Computed values

vacant O site near the junction of SiO2 with the (111) surface of Si, 2.4 Å from interface 1 in a-SiO2, coordinated by 2 Si by HISS (remark: one site in one model; shallow levels aren't counted) => Fermi-level-independent charge state within the band gap of Si 0.00 e
a Si vacancy near the interface of HfSiO4 on Si(001), 0.4 Å into the Si from interface 1, the upper (001) face of Si against HfSiO4, at a site bonded to 2 O + 2 Si by DFT (r2SCAN) (remark: one site in one model; shallow levels aren't counted; includes a wider rearrangement of the stack) => Fermi-level-independent charge state within the band gap of Si 0.00 e